an optimally tuned hybrid (PBE-based) run on Mg1 Te1 (No. 136) finished: optimally tuned short-range exact-exchange fraction = 44.4 %, mean-square spread of the Wannier orbital chosen for optimal tuning = 2.81 Å²
an optimally tuned hybrid (PBE-based) run on beta-LiAsSe2 finished: optimally tuned short-range exact-exchange fraction = 33.6 %, mean-square spread of the Wannier orbital chosen for optimal tuning = 2.37 Å²
an optimally tuned hybrid (PBE-based) run on Ba1 O1 (No. 216) finished: optimally tuned short-range exact-exchange fraction = 22.4 %, mean-square spread of the Wannier orbital chosen for optimal tuning = 2.12 Å²
an optimally tuned hybrid (PBE-based) run on As1 Li5 O1 (No. 11) finished: optimally tuned short-range exact-exchange fraction = 33.7 %, mean-square spread of the Wannier orbital chosen for optimal tuning = 3.08 Å²